DFT results

According to RPBE//rev-vdW-DF2, the dissociation of adsorbed CH3N into adsorbed CH3 and N on Mo(321) has an activation barrier relative to the adsorbed reactant of 1.67 eV.
According to optB88-vdW//rev-vdW-DF2, the reaction Al(Me-amd)(CH3)2* → Al(CH3)2* + Me-amd* on Ru(10-11) (Me-amd: N,N'-dimethylacetamidinate) (remark: the same calculation in rev-vdW-DF2 missed its lab check) has an activation barrier relative to the adsorbed reactant of 0.41 eV and an energy of the activated complex relative to the reactant in the gas phase of -2.52 eV.